Computed values

am-Ga2O3, Ga atom (bonded to 4 O; to 5 O without the defect; 2.13 Å from the defect) at an O vacancy holding one H (charge +1; as H on metal; the missing O was bonded to 3 Ga; nearest metals Ga at 1.8 Å, Ga at 2.1 Å, Ga at 2.4 Å, Ga at 3.2 Å and Ga at 3.5 Å) by HSE06 on r2SCAN geometries (remark: such values missed their lab check; a learned potential made the glass) -> quadrupole interaction constant C_Q of the ⁷¹Ga nucleus 19.0 MHz
amorphous In-Ga oxide (In:Ga = 1:5), Ga atom (bonded to 5 O at 1.85 to 2.30 Å), defect-free, quenched sample 6 by r²SCAN (remark: such values missed their lab check; a learned potential made the glass; the sign means little, as η is near 1) -> quadrupole interaction constant C_Q of the ⁷¹Ga nucleus -10.1 MHz, electric-field-gradient (EFG) asymmetry η 0.96
a-InGaZnO (In:Ga:Zn = 1:1:2), Ga atom (bonded to 4 O; 2.74 Å from the defect) at interstitial H (charge -1; as a hydroxyl; nearest metals Zn at 2.5 Å, Zn at 2.6 Å, Ga at 2.7 Å, In at 2.9 Å and Zn at 3.0 Å) by HSE06 on r2SCAN geometries (remark: such values missed their lab check; a learned potential made the glass; metals trap two of the electrons, and in HSE06 such forms are almost never as stable as charge +1; includes a lasting rearrangement of the glass) -> quadrupole interaction constant C_Q of the ⁷¹Ga nucleus -8.2 MHz
a-InGaZnO (In:Ga:Zn = 2:3:1), Ga atom (bonded to 4 O; 3.50 Å from the defect) at an O vacancy with one H 2.1 Å away (charge -1; as H on metal; the missing O was bonded to 1 In and 2 Ga; the metals nearest to the vacant site are Ga at 1.6 Å, Ga at 1.6 Å, In at 2.3 Å, Ga at 3.5 Å and Ga at 3.8 Å) by LAK on r2SCAN geometries (remark: such values missed their lab check; a learned potential made the glass; metals trap two of the electrons, and in HSE06 such forms are almost never as stable as charge +1) -> quadrupole interaction constant C_Q of the ⁷¹Ga nucleus 10.3 MHz
non-crystalline Ga-Zn oxide of metal composition Ga:Zn = 1:1, Ga atom (bonded to 5 O; 3.38 Å from the defect) at an O vacancy holding one H (charge -1; as H on metal; the missing O was bonded to 2 Ga and 1 Zn; nearest metals Ga at 1.8 Å, Ga at 1.8 Å, Zn at 2.4 Å, Zn at 3.0 Å and Zn at 3.3 Å) by LAK on r2SCAN geometries (remark: such values missed their lab check; a learned potential made the glass; metals trap two of the electrons) -> quadrupole interaction constant C_Q of the ⁷¹Ga nucleus -20.8 MHz
non-crystalline In-Ga oxide of metal composition In:Ga = 1:2, Ga atom (bonded to 5 O at 1.82 to 2.31 Å), non-defective cell, melt-quench realization 3 by r²SCAN (remark: such values missed their lab check; a learned potential made the glass) -> quadrupole interaction constant C_Q of the ⁷¹Ga nucleus -28.8 MHz, electric-field-gradient (EFG) asymmetry η 0.32
non-crystalline Ga-Zn oxide of metal composition Ga:Zn = 2:1, Ga atom (bonded to 5 O; to 4 O without the defect; 3.38 Å from the defect) at an O vacancy (charge +2; the missing O was bonded to 2 Ga and 1 Zn; nearest metals Ga at 1.9 Å, Ga at 2.2 Å, Zn at 2.5 Å, Ga at 3.4 Å and Ga at 3.5 Å) by LAK on r2SCAN geometries (remark: such values missed their lab check; a learned potential made the glass) -> quadrupole interaction constant C_Q of the ⁷¹Ga nucleus 23.5 MHz
amorphous In-Ga-Zn oxide (In:Ga:Zn = 1:4:1), Ga atom (bonded to 6 O; 3.02 Å from the defect) at interstitial H (charge +1; as a hydroxyl; nearest metals Ga at 2.3 Å, Ga at 2.4 Å, Ga at 2.7 Å, Ga at 3.0 Å and Ga at 3.0 Å) by r²SCAN (remark: such values missed their lab check; a learned potential made the glass) -> quadrupole interaction constant C_Q of the ⁷¹Ga nucleus -25.0 MHz, electric-field-gradient (EFG) asymmetry η 0.12
non-crystalline Ga-Zn oxide of metal composition Ga:Zn = 5:1, Ga atom (bonded to 5 O; to 6 O without the defect; 3.11 Å from the defect) at interstitial H (charge -1; as H on metal; nearest metals Zn at 1.7 Å, Ga at 1.7 Å, Zn at 2.5 Å, Ga at 2.9 Å and Ga at 3.1 Å) by HSE06 on r2SCAN geometries (remark: such values missed their lab check; a learned potential made the glass; usually not the lowest form at this charge) -> quadrupole interaction constant C_Q of the ⁷¹Ga nucleus 29.9 MHz
amorphous In-Ga oxide (In:Ga = 3:1), Ga atom (bonded to 5 O at 1.85 to 2.28 Å), defect-free, quenched sample 6 by r²SCAN (remark: such values missed their lab check; a learned potential made the glass; the sign means little, as η is near 1) -> quadrupole interaction constant C_Q of the ⁷¹Ga nucleus 17.7 MHz, electric-field-gradient (EFG) asymmetry η 0.92
amorphous In-Ga-Zn oxide (In:Ga:Zn = 5:1:6), Ga atom (bonded to 4 O; 3.85 Å from the defect) at interstitial H (charge -1; as H on metal; nearest metals In at 1.9 Å, In at 2.1 Å, Zn at 2.7 Å, Zn at 2.9 Å and In at 3.1 Å) by LAK on r2SCAN geometries (remark: such values missed their lab check; a learned potential made the glass; usually not the lowest form at this charge) -> quadrupole interaction constant C_Q of the ⁷¹Ga nucleus 12.0 MHz
non-crystalline In-Ga oxide of metal composition In:Ga = 1:1, Ga atom (bonded to 4 O; 3.66 Å from the defect) at an O vacancy with one H 2.1 Å away (charge -1; as H on metal; the missing O was bonded to 2 In and 1 Ga; the metals nearest to the vacant site are Ga at 1.6 Å, In at 2.0 Å, In at 2.2 Å, In at 3.7 Å and Ga at 3.7 Å) by r²SCAN (remark: such values missed their lab check; a learned potential made the glass; it may ionize in a larger cell; metals trap two of the electrons, and in HSE06 such forms are almost never as stable as charge +1; the sign means little, as η is near 1) -> quadrupole interaction constant C_Q of the ⁷¹Ga nucleus 21.2 MHz, electric-field-gradient (EFG) asymmetry η 0.95
a-InGaZnO (In:Ga:Zn = 3:1:2), Ga atom (bonded to 5 O; to 4 O without the defect; 3.99 Å from the defect) at an O vacancy holding one H (charge -1; as H on metal; the missing O was bonded to 1 In and 3 Zn; nearest metals Zn at 1.7 Å, Zn at 1.9 Å, In at 2.0 Å, Zn at 2.1 Å and Zn at 3.3 Å) by HSE06 on r2SCAN geometries (remark: such values missed their lab check; a learned potential made the glass; it may ionize in a larger cell; metals trap two of the electrons, and in HSE06 such forms are almost never as stable as charge +1) -> quadrupole interaction constant C_Q of the ⁷¹Ga nucleus 22.3 MHz
a-InGaZnO (In:Ga:Zn = 3:2:1), Ga atom (bonded to 4 O at 1.80 to 1.90 Å), non-defective cell, melt-quench realization 7 by r²SCAN (remark: such values missed their lab check; a learned potential made the glass) -> quadrupole interaction constant C_Q of the ⁷¹Ga nucleus 18.7 MHz, electric-field-gradient (EFG) asymmetry η 0.03
a-InGaZnO (In:Ga:Zn = 1:3:2), Ga atom (bonded to 4 O; 2.08 Å from the defect) at an O vacancy (charge +2; the missing O was bonded to 3 Ga; nearest metals Ga at 1.9 Å, Ga at 2.1 Å, Ga at 2.4 Å, Ga at 3.3 Å and Ga at 3.3 Å) by r²SCAN (remark: such values missed their lab check; a learned potential made the glass; includes a lasting rearrangement of the glass) -> quadrupole interaction constant C_Q of the ⁷¹Ga nucleus 29.5 MHz, electric-field-gradient (EFG) asymmetry η 0.52
a-InGaZnO (In:Ga:Zn = 1:2:1), Ga atom (bonded to 4 O; 3.19 Å from the defect) at an O vacancy holding one H (charge +1; as H on metal; the missing O was bonded to 1 In, 1 Ga and 1 Zn; nearest metals Ga at 1.8 Å, Zn at 2.3 Å, In at 2.6 Å, Ga at 3.2 Å and Zn at 3.3 Å) by HSE06 on r2SCAN geometries (remark: such values missed their lab check; a learned potential made the glass) -> quadrupole interaction constant C_Q of the ⁷¹Ga nucleus -9.6 MHz